Compound  Case  Theory  Remark  Result
Mo substituting for Si at the asymmetric 60° grain boundary (-9 3 4)/(-5 -1 20) in C11b MoSi2  lowest arrangement found, 6.63 antisite atoms per nm²  LAK + Landauer transport  the same calculation in r2SCAN missed its lab check on pure metals' clean boundaries; a lower structure may exist; sensitive to the cell, as the crystal has few channels; may not be converged  Sharvin-corrected specific resistance 48.6 fΩ m²; mean probability of electron backscattering into the (-9 3 4) grain for incidence from that grain 83.5 %; mean probability of electron backscattering into the (-5 -1 20) grain for incidence from that grain 85.6 %; Landauer–Büttiker conductance per unit area 0.01738 ×10¹⁵ S/m²
Σ5 (790)/(11 -3 0)[001] asymmetric tilt grain boundary in bcc W  -  PBEsol + Landauer transport  the same calculation in r2SCAN missed its lab check  Sharvin-corrected specific resistance 1.42 fΩ m²; mean probability of electron backscattering into the (790) grain for incidence from that grain 55.4 %; mean probability of electron backscattering into the (11 -3 0) grain for incidence from that grain 58.0 %; Landauer–Büttiker conductance per unit area 0.4002 ×10¹⁵ S/m²